First-principles data

DFT-r2SCAN predicts that yttrium sulfide fluoride (YSF) [Pnma, No. 62] ((001) biaxial strain, ε$_{∥}$ = -3%, ε$_{⊥}$ = 0) has a static permittivity of 10.7.
DFT-PBEsol gives Sc$_{2}$GaAlN$_{4}$ [I$\bar{4}$, No. 82] a static permittivity of 11.7.
DFT-PBEsol predicts that Ag3VTe4 [P-43m] (remark: doubtful) has a static permittivity of 10.6.
DFT-PBEsol gives ScSnIO6 [P312] (-1.2% biaxial strain in the (0001) plane) (remark: doubtful) a static permittivity of 31.6.
DFT-PBEsol predicts that BeCdSe2 [I-42d] has a static permittivity of 10.0.
DFT-PBEsol gives Zn$_{3}$ZrTi$_{2}$N$_{6}$ [P31m, No. 157] a static permittivity of 100.8.
DFT-r2SCAN gives Rb$_{3}$YCl$_{6}$ [R$\bar{3}$, No. 148] (in the Rb$_{3}$YBr$_{6}$ lattice) a static permittivity of 7.1.
DFT-PBEsol gives Ba$_{3}$Sr$_{5}$Si$_{16}$ [Pm, No. 6] (remark: doubtful) a static permittivity of 22.5.
DFT-r2SCAN predicts that antifluorite dilithium telluride [Fm$\bar{3}$m, No. 225] (biaxial ε$_{∥}$ = -0.5%, (001) plane) has a static permittivity of 8.0.
r2SCAN+D3(BJ)-ATM gives BeCdO$_{2}$ [I$\bar{4}$2d, No. 122] (under 6 GPa) a static permittivity of 11.0.
DFT-PBEsol gives Sr3CaO4 [Pm-3m] a static permittivity of 62.9.
DFT-r2SCAN gives Na2ZnPbSeS3 [Cm] (remark: doubtful) a static permittivity of 8.7.
DFT-r2SCAN predicts that BeZn$_{2}$S$_{3}$ [Imm2, No. 44] (under 9 GPa) has a static permittivity of 7.5.
DFT-r2SCAN predicts that CsKScBiSe$_{4}$ [P2/m, No. 10] has a static permittivity of 20.8.
DFT-r2SCAN predicts that Ca$_{2}$VAsO$_{7}$ [Cm, No. 8] (+1% [100] uniaxial strain, lateral dimensions fixed) has a static permittivity of 8.3.
DFT-PBEsol predicts that In$_{7}$AlP$_{8}$ [R3m, No. 160] (remark: doubtful) has a static permittivity of 13.7.
DFT-PBEsol predicts that CsBrF2 [R-3m] (+1.5% biaxial strain in the (0001) plane, other dimensions held) has a static permittivity of 8.8.
DFT-PBEsol predicts that NaLaScNbO$_{6}$ [R3, No. 146] has a static permittivity of 17.9.
DFT-PBEsol predicts that YAlCO [R-3m] (remark: doubtful) has a static permittivity of 22.5.
DFT-r2SCAN predicts that rubidium hydrogen sulfide (RbHS) [P2$_{1}$/m, No. 11] has a static permittivity of 5.8.
DFT-r2SCAN gives MgHfF$_{6}$ [C2/m, No. 12] (in the MgTiF$_{6}$ lattice) a static permittivity of 5.7.
r2SCAN+D3(BJ) gives BaYSe$_{2}$F [P4/mmm, No. 123] a static permittivity of 26.0.
DFT-PBEsol gives ZnCdSi$_{2}$As$_{4}$ [I$\bar{4}$, No. 82] (remark: doubtful) a static permittivity of 15.6.
DFT-r2SCAN predicts that CaMg3Se4 [Cm] has a static permittivity of 6.8.